{"compound": "BiCa2O6Sb", "space_group": "R3, rhombohedral", "method": "r2SCAN", "shear elastic modulus [GPa]": 54, "elastic modulus (E) [GPa]": 140}